| crystal | symmetry | system | theory | remark | E_surf [J m-2] |
|---|---|---|---|---|---|
| Cr4AlGeC2 | P-6m2 | (11-20) surface, 4.3 Å film | DFT-HSE06 | doubtful: it includes the strain energy of another functional's geometry | 0.87 |
| tetragonal Zn2GeTe4(101) surface | I-42m | 21.3 Å slab | WC | doubtful: it includes the strain energy of another functional's geometry | 0.33 |
| HfTiSi4 | Pmma | (110) surface, 7.6 Å film | DFT (LDA) | doubtful: it includes the strain energy of another functional's geometry | 2.03 |
| hexagonal intermetallic Co3NiCu2(11-20) surface | P-6m2 | 4.9 Å slab | PET-OMat-S (machine-learned potential) | - | 2.21 |
| hexagonal intermetallic CeCuAl(10-10) surface | P-62m | 5.9 Å slab | PET-OMat-S (machine-learned potential) | - | 0.94 |
| orthorhombic intermetallic Ta5Pt(010) surface | Cmmm | 13.5 Å slab | EAM (force field) | - | 2.09 |
| rhombohedral magnesium lanthanum hafnium oxide MgLa2HfO6(11-20) surface | R-3 | 11.4 Å slab | BEEF-vdW | doubtful: it includes the strain energy of another functional's geometry | 1.12 |
| tetragonal intermetallic Sc5Al3(100) surface | I4/mmm | 4.3 Å slab | DFT (LDA) | doubtful: it includes the strain energy of another functional's geometry | 1.35 |